Simulation summary

formula, case, method, remark, adsorption energy before reaction (negative if bound) [eV], reaction energy (from the separated reactants to the product) [eV]
(100) silicon with a 2×1 dimer reconstruction and every dimer atom singly H-terminated, "etch step (*Si)2(*SiH)CF + HF(g) → (*Si)2CHF + *SiHF (HF breaking the C-Si dimer bond; C in place of the reacting Si atom), simulation cell of 1.18 nm²", HSE06-D3(BJ)//r2SCAN+rVV10, not checked against measurements, -0.25, -2.11